Simulation summary

compound  space group  system  functional  electronic density of states near the Fermi level (within about 0.2 eV) [states/eV per atom]
In3Te(110) slab  P4/mmm  13.9 Å thin film  WC  0.370
delta-NbNi3  -  -  PBEsol  0.654